Computed values

TiNBr (R-3m), +1.5% biaxial strain in the (0001) plane; rev-vdW-DF2; harmonic mean of the directional hole effective masses 1.304 m_0; E_strained − E_unstrained 4.657 meV/atom; average in-plane stress (σ_xx + σ_yy)/2 (tensile > 0) 3.061 GPa
Pb2CdSnTe4 (R3m); PET-OMAD-S (machine-learned potential); formation energy per atom -0.33 eV atom⁻¹
Mn3AuN (P-4m2), +3% biaxial strain in the (110) plane; SCAN; net magnetic moment μ 0.00 μB/atom
NiAs-type AlAs; r2SCAN+D3(BJ); calculated band gap 0.00 eV; vs measured: AlAs (phase not stated): band gap 2.23 eV (4 K, indirect)
LiAgSc2Se4 (I-4); r2SCAN+D3(BJ); formation energy per atom -1.38 eV atom⁻¹
W2Ta3Ni (P4/mmm), under +6.75% shear between [001] and [100]; rev-vdW-DF2; electronic density of states near the Fermi level (within about 0.2 eV) 0.947 states/eV per atom
Rh3NiAl6 (Amm2), at a pressure of 4 GPa; r2SCAN+rVV10; volume per atom 13.1 Å3/atom
In3Al4AsBi6 (R3m), [0001] axis strained by +1.6%, remaining dimensions unchanged; GGA-PBEsol; calculated band gap 0.00 eV
AgCd2GaS4 (I-42m); HSE; calculated band gap 2.12 eV; vs measured: AgCd2GaS4 (orthorhombic): optical gap 2.15 eV (300 K, n-type)
wolframite-type MnMoO4, biaxially strained by -0.75% in the (001) plane; r²SCAN; a-axis lattice constant 4.721 Å; unit cell dimension b 5.688 Å; unit-cell edge length c 4.983 Å; crystallographic density D_x 5.333 g/cm^3; average nearest-neighbor distance 1.873 Å; minimum distance from Mo to its nearest neighbors 1.793 Å; vs measured: unstrained MnMoO4 (α, C2/m): density 4.178 g/cm³ (from lattice constants)
Mg4GeTeSe4 (I4/m); r²SCAN; volume per atom 22.0 Å3/atom
TaNbO5 (Pmc21); GGA-PBEsol; volume per atom 17.3 Å3/atom
Rb3SF (Pm-3m); evGW@r2SCAN; calculated band gap 4.84 eV
Heusler MnCo2Sn, biaxially strained by +0.5% in the (111) plane; HSEsol; net magnetic moment μ 1.51 μB/atom; vs measured: unstrained MnCo2Sn (Fm-3m): saturation moment per atom 1.27 μB
PbC2O4 (C2/c); B1WC; calculated band gap 4.17 eV
CsTlIn2ICl3 (Pm); PET-OMat-S (machine-learned potential) (remark: doubtful: it relaxed to a cell whose proportions differ from the given one's by over 8%); compression modulus 8 GPa
C10H22 (P-1), at 1.5 GPa; HSE06+D3; calculated minimum vertical band gap 8.341 eV
Mo4W5 (P-3m1); MS-B86bl; electronic density of states near the Fermi level (within about 0.2 eV) 0.502 states/eV per atom
Y2Ag2In3 (C2/m); PET-OMat-S (machine-learned potential); volume per atom 24.0 Å3/atom
Cr3Pt5 (P4/mmm); r²SCAN; volume per atom 14.8 Å3/atom
TiTaNiGa5 (P4/mmm), lattice parameters set to TiTaNiAl5 values; GGA-PBEsol; polycrystalline shear wave velocity 2.691 km s⁻¹; θ_D from the mean sound velocity 362.3 K
SrMnSb2 (P4/nmm); SCAN+rVV10; net magnetic moment μ 0.00 μB/atom
YAgGa (C2/m); HSE; volume per atom 21.3 Å3/atom
Pb4SnSe3Te2 (I4mm); GFN1-xTB (tight binding) (remark: without LO-TO splitting); top zone-centre optical mode 192 cm-1